orthorhombic Ca1 Mg1 S1 Se1 (#38) | r2SCAN meta-GGA (remark: doubtful) | directionally averaged hole effective mass (harmonic mean): 0.499 m_0
tetragonal Cd1 Na1 Rb1 S2 (#119) | HSE06 hybrid DFT | calculated minimum direct band gap: 2.573 eV
tetragonal Ca1 Cu1 Ni1 P2 (#119) | r2SCAN meta-GGA | DOS near E_F (about ±0.2 eV): 0.254 states/eV per atom | direction-averaged Drude plasma frequency: 4.323 eV | bare in-plane plasma frequency ω_p,ab: 4.284 eV | free-carrier plasma energy in the c direction: 4.400 eV | ρ × λ (directional average): 17.15 10⁻¹⁶ Ω m² | product of resistivity and electron mean free path in the ab plane: 17.89 10⁻¹⁶ Ω m²
orthorhombic Cd2 Hg1 S3 Se1 Zn1 (#25) | GLLB-SC | directionally averaged hole effective mass (harmonic mean): 0.284 m_0
stannite silver zinc tin sulfide, under biaxial strain of +1% in the (001) plane | WC | V/N: 23 Å^3/atom
tetragonal As1 Cu2 Ni2 P1 (#99) | r2SCAN meta-GGA | product of resistivity and electron mean free path along the c direction: 9.364 10⁻¹⁶ Ω m²
rhombohedral perovskite lanthanum aluminate, under biaxial strain of -1.5% in the (0001) plane | SG4 | ε_s: 26 [measured: unstrained LaAlO3 (rhombohedral perovskite, R-3c): static permittivity 23.4 (ceramic, 298 K, microwave frequency)]
trigonal In1 P1 Sr1 (#156) | GGA-PBEsol (remark: doubtful) | ε_s: 17
monoclinic Al4 N2 P1 Sb1 (#6) | MGGAC | DOS near E_F (about ±0.2 eV): 0.105 states/eV per atom
trigonal Au2 Ge2 Ti1 Y1 (#156), lattice fixed to that of YScAu2Ge2 | HSE06 hybrid DFT (remark: doubtful: the k-mesh, or the interpolation on it, may be too coarse) | total magnetic moment per atom: 0.2 μB per atom
monoclinic Cd1 Pb1 Se4 Sn2 (#10) | BEEF-vdW (remark: without LO-TO splitting) | highest Γ-point phonon frequency: 145 cm^-1
hexagonal Ba2 Bi2 Cu1 Li1 (#187) | DFT-LDA (remark: doubtful: it includes the strain energy of another functional's geometry) | formation energy per atom: -0.7 eV atom⁻¹